Simulation summary

## gas-phase reaction ReO3Me + HF → ReO3F + CH4
ωB97M(2)//PBE0-D3(BJ) results
remark: not checked against measurements
reaction enthalpy at 298 K: -59.8 kJ/mol

## α-cristobalite SiO2(101) with OSi(CH3)3 and OH surface densities of 2.4 and 2.4 nm⁻², respectively, band of the symmetric Si-C stretch of CH3 bonded to Si (mixed with the motion of the slab's own bonds; 4 modes per cell), supercell cross-section 1.6 nm²
r²SCAN+rVV10 results
remark: one of several forms of this termination
mean length of the stretching bonds: 1.860 Å
Cartesian force constant between the bond's two atoms (along the bond): 15.2 eV/Å²

## reaction RuO(EtCp)* → RuO* + (EtCp)* on Ru(10-15)
harmonic transition-state theory on RPBE//rev-vdW-DF2 results
remark: the barrier may be too low, as DFT didn't follow the whole path
log10 of the forward rate constant in s⁻¹ (200 °C): 10.4
log10 of the forward rate constant in s⁻¹ (300 °C): 10.9
log10 of the forward rate constant in s⁻¹ (400 °C): 11.2
log10 of the backward rate constant in s⁻¹ (300 °C, per site at unit coverages): 5.9

## two-atom system of uncharged O and Ar in free space, lowest electronic state found, classical scattering, repulsive part of the potential, vs. center-of-mass energy
scalar-relativistic MP2 results
remark: not checked against measurements
momentum-transfer cross section (at 100 eV): 2.04 Å²
momentum-transfer cross section (at 300 eV): 1.21 Å²
momentum-transfer cross section (at 1000 eV): 0.529 Å²
momentum-transfer cross section (at 3000 eV): 0.209 Å²

## single Ru adatom on the Ta(110) surface alloy with 25 at.% Ir in the outermost layer
transition-state theory on r²SCAN+rVV10 results
remark: not checked against measurements; the added element's arrangement is assumed
rate per path of hopping in the easiest direction (25 °C): 0.0027 s⁻¹
rate per path of hopping in the easiest direction (100 °C): 2.8 s⁻¹
rate per path of hopping in the easiest direction (250 °C): 7800 s⁻¹
rate per path of hopping in the easiest direction (400 °C): 630000 s⁻¹

## low-density amorphous InGaZnO4 (5.53 g/cm³), H atom (of a hydroxyl; nearest O at 0.968 and 2.24 Å; its O has Zn at 2.05 Å (which has 4 O), In at 2.16 Å (6 O), In at 2.57 Å (6 O)) at interstitial H (charge +1; as a hydroxyl; nearest metals Zn at 2.4 Å, In at 2.6 Å, In at 2.7 Å, Ga at 2.9 Å and In at 3.4 Å)
LAK on r²SCAN geometries results
remark: such values missed their lab check, which had only other elements; a learned potential made the glass; includes a lasting rearrangement of the glass
quadrupole coupling C_Q of ²H: 0.297 MHz
field-gradient asymmetry η: 0.01

## hafnon (hafnium silicate), V_Hf center, most stable geometry for each charge state
HSE06 results
remark: not checked against measurements
relaxation volume (charge -2, Fermi level at the valence band top): 8.1 Å³
relaxation volume (charge -2, Fermi level at the conduction band bottom): 0.2 Å³
slope of the formation energy with tensile biaxial strain in the (001) plane (charge -2, Fermi level at the valence band top): -102 meV/%
slope of the formation energy with tensile strain under uniaxial stress along [100] (charge -2, Fermi level at the valence band top, minimum over orientations): -108 meV/%
slope of the formation energy with tensile strain under uniaxial stress along [100] (charge -2, Fermi level at the valence band top, maximum over orientations): 11 meV/%

## oxygen interstitial (O_i) in amorphous In2O3, at a site where it rests at charge 0 as a peroxide ion, with O bonded to In at 2.20 Å, In at 2.49 Å, In at 2.58 Å, In at 2.65 Å, and O bonded to In at 2.21 Å, In at 2.27 Å, In at 2.31 Å
DD-PBE0 results
remark: a learned potential made the glass; not checked against measurements, and a related check on crystals missed; a single hole may be bound too weakly; one site in one model
effective correlation energy U: -0.96 eV

## gas-phase dissociative ionization e⁻ + SiF3(OSiMe3) → SiF3 + OSiMe3⁺ (rearranged) + 2 e⁻
r²SCAN-D4//ωB97X-D3(BJ) results
remark: not checked against measurements
thermochemical threshold energy at 0 K: 12.10 eV

## polar o-ZrO2 co-doped on the cation sublattice with Lu (3.12%) and Nb (3.12%), cell and ions relaxed to zero stress, single Zr30LuNbO64 SQS cell
r²SCAN+rVV10 results
mean static permittivity (at fixed strain): 25.3
static permittivity along the long axis a (at fixed strain): 21.7
static permittivity along b (at fixed strain): 27.3
static permittivity along the polar axis c (at fixed strain): 27.0

## two-atom system of uncharged Mo and Xe in free space, lowest electronic state found, classical scattering, repulsive part of the potential, vs. center-of-mass energy
scalar-relativistic MP2 results
remark: not checked against measurements; less sure, as one determinant describes the pair poorly
momentum-transfer cross section (at 100 eV): 5.75 Å²
momentum-transfer cross section (at 300 eV): 3.61 Å²
momentum-transfer cross section (at 1000 eV): 1.96 Å²
momentum-transfer cross section (at 3000 eV): 1.05 Å²

## a-InGaZnO (In:Ga:Zn = 5:1:6), metal with a share of the trapped electrons at an O vacancy holding one H (charge -1; with two electrons trapped on metals)
r2SCAN results
remark: such values missed their lab check, which had only other elements; a learned potential made the glass; most sites may ionize in a larger cell; some sites aren't minima in HSE06; some sites include a lasting rearrangement of the glass; most sites are probably less stable than at charge +1
size of the quadrupole coupling C_Q of ¹¹⁵In (mean over the 5 sites where it's bonded to 4 O): 203 MHz

## alpha-alumina [R-3c, rhombohedral], C_O center, q = +1, S = 1/2, approximately C1 symmetry
r²SCAN on HSE06 geometries results
remark: this charge is never the stable one
net spin on all the Al atoms: 0.10 electrons
net spin on all the C atoms: 0.68 electrons
net spin on all the O atoms: 0.23 electrons

## Σ27 (115)[1-10] symmetric tilt grain boundary in fcc Cu
PBEsol results
remark: not checked against measurements; may depend on the cell's size
work of separation: 3.25 J/m²

## OH adsorbed on the Co/Si-terminated CoSi2(110) surface
rev-vdW-DF2 results
net Bader charge on the adsorbate: -0.86 e
work function change on adsorption (one adsorbate per 1.21 nm²): -0.29 eV
highest harmonic wavenumber of the adsorbate: 3556 cm-1

## two-atom system of uncharged Ca and Cd in free space, lowest electronic state found, relative to the separated-atom limit
scalar-relativistic PBE0 results
remark: not checked against measurements
interaction energy (3.25 Å apart): -0.016 eV

## a free-standing (011) film of 5 cation layers cut from polar orthorhombic (Pmn21) HfO2, indexed on a 3.4 × 5.1 × 3.8 Å cell, at +1.5% biaxial strain, bare
r²SCAN+rVV10 results
remark: not checked against measurements
mean bond length of O bound to 2 cations (at the polarization's negative face): 2.03 Å
mean Bader charge of O bound to 2 cations (at the polarization's negative face): -1.30 e
mean bond length of O bound to 3 cations (at the polarization's negative face): 2.18 Å
mean Bader charge of O bound to 3 cations (at the polarization's negative face): -1.34 e
mean bond length of O bound to 4 cations (at the polarization's negative face): 2.20 Å
mean Bader charge of O bound to 4 cations (at the polarization's negative face): -1.33 e

## amorphous Si2N2O network, reaction Si-N + H2 → Si-H + H-N of one molecule with one Si-N bond, at one 1.73 Å bond picked as typical, with the attacked Si bonded to 1 O and 3 N, and the leaving N to 3 Si at angles of 86° and 119° to the bond, with the molecule beside it, before it reacts
r²SCAN+rVV10 results
remark: a learned potential made the glass
Bader charge of the attacked Si: 3.12 e
Bader charge of the leaving N: -2.32 e
Bader charge of the molecule's attacking H: -0.10 e
Bader charge of the transferred H: 0.05 e

## W(110) (clean surface), reaction [C6H5N]H* + Hf(MeCp)2Me(OMe) → [C6H5N]Hf(MeCp)2(OMe)* + CH4 (Hf(MeCp)2Me(OMe) = methoxo(methyl)bis(methylcyclopentadienyl)hafnium) at a full inhibitor layer of aniline (bound by aniline → C6H6N* + ½ H2; 2.0 per nm²), simulation cell cross-section 1.48 nm²
rev-vdW-DF2//r²SCAN+rVV10 results
remark: not checked against measurements; a spectator ligand has slipped on or left its metal
transition-state energy (relative to the separated reactants): 0.49 eV
activation barrier (from the adsorbed state): 1.42 eV

## Si(110) surface with all other sites capped by H, band of the Si-H stretch of SiH2 bonded to Cl and Si (2 modes per cell) at the reacting site before the step SiH2Cl* → SiH* + HCl(g) (at two bonded surface atoms (Si-SiH2Cl and Si-H)), supercell cross-section 1.3 nm²
PBEsol results
mean length of the stretching bonds: 1.497 Å

## the reaction AlH(acac)* → AlH* + acac* on Rh(111), acac: acetylacetonate
harmonic transition-state theory on r²SCAN+rVV10//rev-vdW-DF2 results
remark: the same calculation in rev-vdW-DF2 missed its lab check on barriers; the slab's lower magnetic state isn't used
log10 of the forward rate constant in s⁻¹ (200 °C): -5.7
log10 of the forward rate constant in s⁻¹ (300 °C): -2.8
log10 of the forward rate constant in s⁻¹ (400 °C): -0.7
log10 of the backward rate constant in s⁻¹ (300 °C, per site at unit coverages): 10.5

## wurtzite AlN with Be on 2.08% of the cation sites and O on 2.08% of the anion sites, stress-free, one quasi-random Al47BeN47O cell
HSE06 results
remark: the same calculation in r2SCAN+rVV10 missed its lab check
electromechanical coupling kt²: 7.2 %

## decomposition of adsorbed CH3CH2C(O)CCCHCHC to adsorbed CH3CH2C(C)O and adsorbed CCHCHC on the Mo(321) surface
harmonic transition-state theory on rev-vdW-DF2 results
remark: this method missed its lab check on barriers
log10 of the forward rate constant in s⁻¹ (200 °C): 3.9
log10 of the forward rate constant in s⁻¹ (300 °C): 5.5
log10 of the forward rate constant in s⁻¹ (400 °C): 6.6
log10 of the backward rate constant in s⁻¹ (300 °C, per site at unit coverages): 0.5

## cleavage of the Ga–O bond by NH3 in water for the Ga(OH)2(H2O)-OGa(OH)2(H2O) cluster model of Ga2O3, 3 additional explicit H₂O, etchant at 1 mol L⁻¹, path starting with binding of the new group at the metal center
ωB97M-V/C-PCM//B3LYP-D4 results
remark: this method missed its lab check; the metal has fewer neighbors than in many solids, so may react far more easily than its film; the metal may hold too few waters; ωB97M-V's barriers on metals are below measured ones; forms with a further bridge, which can be much lower, were left out
Gibbs energy barrier at 25 °C (largest rise from the reactants or any minimum reached first): 40.4 kJ/mol
log10 of the Eyring rate per bond in s⁻¹ (25 °C, 1 mol/L of etchant): 5.7

## iridium [Fm-3m, cubic], freestanding (110) thin film (t = 0.41 nm), conduction along [001] at 300 K, 3 atomic planes thick
PBEsol on rescaled r²SCAN geometries results
remark: not checked against measurements
ballistic conductance per width: 7.65 G₀/nm
ballistic conductance per cross-sectional area: 1.46 ×10¹⁵ S/m²
ratio to the bulk's ballistic conductance per area: 0.708
ratio to the bulk's conductivity (at the same constant relaxation time): 0.377

## iridium monosilicide [Pnma, orthorhombic], Ir excess of 0.2 at.%
r²SCAN + transition-state theory with r²SCAN vibrations results
remark: this method missed its lab check on diffusion in compounds; the perfect crystal would probably distort at 0 K; a lower path may exist; the crystal distorts easily, so it may depend on the cell; may not be converged with the cell's size
Arrhenius activation energy at 300 °C of the net-transport (not tracer) diffusivity of Si (along a): 2.08 eV
log10 of the net-transport (not tracer) diffusivity of Si in cm²/s at 100 °C (along a): -33.4
log10 of the net-transport (not tracer) diffusivity of Si in cm²/s at 300 °C (along a): -23.6
log10 of the net-transport (not tracer) diffusivity of Si in cm²/s at 400 °C (along a): -20.9
prefactor of the net-transport (not tracer) diffusivity of Si (along a): 5e-06 cm²/s
activation volume of the net-transport (not tracer) diffusivity of Si (along a): 0.75 atomic volumes

## gas-phase dissociative ionization e⁻ + tBuF → tBu⁺ + F + 2 e⁻, parent molecule: tert-butyl fluoride
ωB97M-V//ωB97X-D3(BJ) results
thermochemical threshold energy at 0 K: 11.59 eV

## zinc blende GaN with Nd on 33.3% of the cation sites, stress-free, one quasi-random Ga32Nd16N48 cell
HSE06 on r²SCAN+rVV10 geometries results
remark: not checked against measurements; sensitive to the k-mesh or electronic state
energy relative to the wurtzite phase: 59.1 meV per formula unit

## bcc Nb grain boundary (Σ13, symmetric tilt, plane (510), rotation axis [001])
RPBE results
remark: the same calculation in r2SCAN missed its lab check
grain boundary energy: 1.064 J/m²

## the reaction CH3NH* → CH2NH* + H* on Ni/Si-terminated NiSi(111)
rev-vdW-DF2 results
remark: this method missed its lab check; the barrier may be too low, as DFT didn't follow the whole path
activation barrier from the adsorbed reactant: 0.95 eV

## ZnO (bulk) [P63mc], etch reaction ZnO(s) + 2 HCl(g) + 2 pyridine(g) → ZnCl2(py)2(g) + H2O(g) (py = pyridine)
ωB97M-V//r²SCAN+rVV10 results
remark: only r2SCAN+rVV10 has a lab check's verdict
overall reaction energy per atom removed: -2.08 eV

## amorphous indium-gallium oxide (1:2 In:Ga), Ga atom (neighbours O at 1.82, 1.82, 1.88 and 1.89 Å; nearest metal Ga at 3.05 Å), quenched sample no. 1, free of defects
LAK ΔSCF on r²SCAN geometries results
remark: not checked against measurements; a learned potential made the glass
core-level Ga 2p binding-energy shift (relative to its element's mean in the defect-free film): 0.10 eV